Calculated properties

crystal	case	theory	remark	E$_{ad}$ (negative values indicate attraction to the surface) [eV]
O$_3$ adsorbed on hydroxylated monoclinic HfO$_2$(001) with 7.6 × 10¹⁴ bridging OH per cm²	molecular adsorbate, areal density 0.95 nm⁻²	RPBE-D3//r2SCAN+rVV10	not checked against measurements	-0.37
H$_2$Se adsorbed on silanol-terminated α-quartz SiO$_2$(0001), 9.7 geminal Si–OH nm⁻²	molecular adsorbate, areal density 0.70 nm⁻²	RPBE-D3//r2SCAN+rVV10	the same calculation in r2SCAN+rVV10 missed its lab check	-0.23
fluorinated α-Al$_2$O$_3$(0001) (15.3 bridging F/nm²) with adsorbed O$_3$	molecular adsorbate, areal density 0.73 nm⁻²	r2SCAN+rVV10	not checked against measurements	-0.21
H$_2$Se on the Si(100)-(2×1):H surface, one H on every dimer atom	molecular adsorbate, areal density 0.85 nm⁻²	ωB97M-V//r2SCAN+rVV10	not checked against measurements	-0.21